{"compound": "Li6S2Se", "space_group": "C2/m", "system": "substitutional As impurity at the S site, sublattice concentration 1/8", "method": "PBEsol+D3(BJ)", "remark": "doubtful: it includes the strain energy of another functional's geometry", "energy of substitution [eV]": 3.78}
{"compound": "RbNa2Au3Bi2", "space_group": "R-3m", "system": "Sr substituting for Rb, 1 in 4", "method": "r2SCAN", "energy of substitution [eV]": -0.38}
{"compound": "La5Si3O", "space_group": "P63/mcm", "system": "substitutional Cl impurity at the O site, sublattice concentration 1/4", "method": "PBEsol", "energy of substitution [eV]": 2.34}
{"compound": "In4SnSe8", "space_group": "R3m", "system": "substitutional P impurity at the Se site (next to 3 In), sublattice concentration 1/16", "method": "BEEF-vdW", "remark": "doubtful: it includes the strain energy of another functional's geometry", "energy of substitution [eV]": 2.17}
{"compound": "ZrWO4", "space_group": "I41/amd", "system": "substitutional Nb impurity at the Zr site, sublattice concentration 1/4", "method": "revTPSS", "remark": "doubtful: it includes the strain energy of another functional's geometry", "energy of substitution [eV]": 3.20}
{"compound": "GdSeO3Cl", "space_group": "Pnma", "system": "substitutional P impurity at the O site (2-fold site), sublattice concentration 1/12", "method": "rMS-RPBEl", "remark": "doubtful: it includes the strain energy of another functional's geometry", "energy of substitution [eV]": 4.47}
{"compound": "PtTa2S6", "space_group": "C2/m", "system": "substitutional As impurity at the S site (site 1 of 3), sublattice concentration 1/18", "method": "optB88-vdW", "remark": "doubtful: it includes the strain energy of another functional's geometry", "energy of substitution [eV]": 1.75}
{"compound": "NiAs-type AuSn", "system": "substitutional Mg impurity at the Sn site, sublattice concentration 1/16", "method": "SevenNet-l3i5 (machine-learned potential)", "energy of substitution [eV]": -0.72}